Q: What does r2SCAN give for F occupying the oxygen site in amorphous 3:1:2 In-Ga-Zn oxide (charge +1, as a fluoride ion, with F bonded to Zn at 1.99 Å, In at 2.16 Å, In at 2.23 Å) (remark: a learned potential made the glass)?
A: The largest harmonic vibrational wavenumber with only the defect atoms free to move is 456 cm-1 and the Bader charge on that F atom is -0.79 e.

Q: What does r2SCAN give for interstitial Cl in amorphous In-Zn oxide (In:Zn = 1:3) (charge -1, as a chloride ion, with Cl bonded to Zn at 2.43 Å, Zn at 2.71 Å, Zn at 2.72 Å, In at 2.79 Å) (remark: a learned potential made the glass)?
A: The largest harmonic vibrational wavenumber with only the defect atoms free to move is 247 cm-1 and the Bader charge on that Cl atom is -0.70 e.